Computed values

| formula | space group | system | method | nearest-neighbour Gd–P distance, charge state +1 [Å] | displacement of Gd from the lattice site in charge state +1 [Å] | nearest-neighbour Gd–P distance, charge state 0 [Å] | displacement of Gd from the lattice site in charge state 0 [Å] |
|---|---|---|---|---|---|---|---|
| zinc-blende BP | F-43m | Gd on B's site | HSE | 2.45 | 0.83 | 2.49 | 0.83 |